Calculated properties

| crystal | space group | system | theory | remark | result |
|---|---|---|---|---|---|
| TaTiV<sub>2</sub>O<sub>8</sub> | Cm | -2% isotropic strain within the (001) plane | PBEsol | - | longest distance from O to its first shell of neighbours 2.252 Å; strain normal to the (001) plane 1.748 % |
| Sr<sub>3</sub>NbRu<sub>2</sub>O<sub>9</sub> | Cmmm | -2% isotropic strain within the (001) plane | PBE | - | longest distance from O to its first shell of neighbours 2.032 Å; strain normal to the (001) plane 1.499 % |
| Sn2GeSiO8 | Pm | +1.5% biaxial strain in the (001) plane | PBEsol | - | longest distance from O to its first shell of neighbours 2.285 Å; strain normal to the (001) plane -1.730 % |
| Ta<sub>2</sub>NbAsO<sub>10</sub> | Amm2 | +1.5% isotropic strain within the (001) plane | PBE | - | longest distance from O to its first shell of neighbours 2.016 Å; strain normal to the (001) plane -0.935 % |
| CdSnZn2O4 | Imm2 | at 2.5 GPa | PBE+D3(BJ) | - | longest distance from O to its first shell of neighbours 2.261 Å; change in volume -7.325 % |
| tantala (Ta<sub>2</sub>O<sub>5</sub>) | Pmmn | -0.75% isotropic strain within the (100) plane | PBE | - | longest distance from O to its first shell of neighbours 2.207 Å; strain normal to the (100) plane 0.599 % |
| Hf<sub>2</sub>ZrTiO<sub>8</sub> | Pmm2 | at 3 GPa | PBEsol | - | longest distance from O to its first shell of neighbours 2.573 Å; change in volume -1.637 % |
| Nb<sub>2</sub>RuIrO<sub>8</sub> | Cmmm | uniaxial strain ∥ [010]: -1.5% | PBE | - | longest distance from O to its first shell of neighbours 2.038 Å; mean transverse strain 0.250 % |
| SnSi<sub>3</sub>O<sub>8</sub> | C2 | -1.5% isotropic strain within the (001) plane | PBEsol | - | longest distance from O to its first shell of neighbours 1.636 Å; strain normal to the (001) plane 0.032 % |
| GeSi<sub>2</sub>O<sub>6</sub> | C2 | +1.5% isotropic strain within the (100) plane | PBE | doubtful | longest distance from O to its first shell of neighbours 1.771 Å |
| Ba<sub>3</sub>ZrHf<sub>2</sub>O<sub>9</sub> | P4/mmm | +1% isotropic strain within the (001) plane | PBEsol | doubtful | longest distance from O to its first shell of neighbours 2.100 Å |
| Bi<sub>2</sub>TaSbO<sub>8</sub> | Cm | +0.75% isotropic strain within the (010) plane | PBEsol | - | longest distance from O to its first shell of neighbours 2.389 Å; strain normal to the (010) plane -0.187 % |